Computed values

At the PBEsol level, open-framework Si (Si24) (Cmcm, orthorhombic) (+1.12% shear strain between [010] and [001]) shows a lowest zone-center optical phonon frequency (negative if imaginary) of 54.77 cm-1.